DFT results

## MoY2Sr3O9 [P-3m1, No. 164]
PET-OMat-S (machine-learned potential) results
remark: without LO-TO splitting
highest zone-center phonon frequency: 773 cm-1

## CrS (chromous sulfide) [P63/mmc, No. 194]
HSEsol results
remark: not the ground state
net magnetic moment: 2.00 μB/atom

## UAs (uranium monoarsenide) [Pm-3m, No. 221]
LDA results
elastic Debye temperature: 196.4 K

## Rb2Ga2As2O [C2/m]
LDA results
mean electron effective mass: 0.25 m_e

## SnMoV2 [Ama2, No. 40]
PBEsol results
remark: doubtful: the average over energy may be far from the value at the Fermi level itself, and can even change the other way
density of states within about 0.2 eV of the Fermi level: 0.631 states/eV per atom

## Ni3Ga [I4/mmm], +0.75% uniaxial strain along [110]
r2SCAN results
mean transverse strain: -0.285 %

## CrNa3H6 [C2/m, No. 12], -0.5% equibiaxial strain in (001)
HSE06 results
largest spin moment on one atom: 2.987 μB
median energy of the optical transitions: 7.796 eV
energy relative to the unstrained cell: 0.151 meV/atom
mean in-plane stress, positive in tension: -0.325 GPa

## CuAuCs2Te2 [C2/m, No. 12]
PBEsol results
remark: doubtful
hole mass (harmonic mean over directions): 0.376 m_e

## Sn2In3Ni4Sb [P3m1, No. 156]
PBEsol results
density of states within about 0.2 eV of the Fermi level: 0.388 states/eV per atom

## NiUBa2O6 [Fm-3m, No. 225]
r2SCAN results
largest spin moment on one atom: 1.629 μB

## Ti4Al2CN [P-31m], at 20 GPa
r2SCAN results
volume: 12.1 Å³/atom

## delta-Al3Pd2 [P-3m1, No. 164]
r2SCAN results
elastic constant C33: 276.8 GPa
elastic constant C44: 70.02 GPa
Poisson's ratio (Hill average): 0.283
longitudinal speed of sound in a polycrystal: 6.217 km/s
transverse speed of sound in a polycrystal: 3.423 km/s
elastic Debye temperature: 451.7 K

## CdZn2CuLa3Si2 [Amm2, No. 38]
PET-MAD-S 1.6 (machine-learned potential) results
volume: 22.4 Å³/atom

## Zn5S2Se2Te [R3m, No. 160]
r2SCAN results
density: 6.021 g/cm³
mean distance to the nearest neighbour: 2.604 Å
lattice constant a: 3.728 Å
lattice constant c: 46.52 Å
mean distance from the Zn site to its 6 nearest neighbours: 2.656 Å

## Sn4H6Cl10Ge4 [P-1]
HSE06+D3 results
theoretical band gap: 3.64 eV

## NiPtCoFe [P2/m, No. 10]
EAM (force field) results
volume: 11.6 Å³/atom

## Gd2NiZn3 [Pmm2], -0.75% uniaxial strain along [010]
r2SCAN results
density of states within about 0.2 eV of the Fermi level: 0.692 states/eV per atom
spin polarisation near the Fermi level: 13.06 %
largest spin moment on one atom: 6.921 μB

## Sn8Ge7Si [P3m1], +1.5% biaxial strain in the (11-20) plane
PBEsol results
theoretical band gap: 0.00 eV

## Ga4Al4P5As3 [Pmm2], at 8 GPa
mBJ results
remark: doubtful
extinction coefficient at 193 nm: 2.938

## AsOF [Cc, No. 9], under an applied pressure of 8 GPa
rVV10 results
volume: 12.9 Å³/atom

## TaAlPb2O6 [R-3, No. 148]
rev-vdW-DF2 results
volume: 15.6 Å³/atom

## Ag2FeSc6 [Amm2, No. 38], +1.6% equibiaxial strain in (010)
LDA results
density of states within about 0.2 eV of the Fermi level: 1.674 states/eV per atom

## LiNbCoAl [P-43m]
MS0 results
density of states within about 0.4 eV of the Fermi level: 0.513 states/eV per atom

## GaInAu2S4 [I-42m, No. 121]
r2SCAN results
formation energy: -0.41 eV/atom

## GaAgTeS [I212121, No. 24]
LDA results
volume: 24.4 Å³/atom

## Lu2AsTe [P63/mmc, No. 194]
PBEsol results
formation energy: -1.41 eV/atom

## AlHf3P [Cmcm, No. 63]
PBEsol results
remark: without LO-TO splitting
highest zone-center phonon frequency: 457 cm-1

## InSe [P63mc]
evGW0@r2SCAN results
theoretical smallest direct gap: 1.315 eV
experimental value: InSe (rhombohedral, R3m): smallest direct gap 1.35 eV

## CoTi2 [I4/mmm, No. 139], +2.4% strain along [110], no Poisson relaxation
r2SCAN results
theoretical band gap: 0.00 eV
experimental value: unstrained CoTi2 (Fd-3m): band gap 0 eV (a metal, no gap)

## AgPt6Zr [Amm2, No. 38]
TM results
remark: doubtful: it includes the strain energy of another functional's geometry
energy relative to the P4/mmm order: 10.05 meV/atom

## In5Pd [P4/mmm, No. 123], -0.75% uniaxial deformation along [110]
PET-OMat-S (machine-learned potential) results
volume: 26.8 Å³/atom

## TaMn2Ga [P4/mmm]
PBEsol results
volume: 13.1 Å³/atom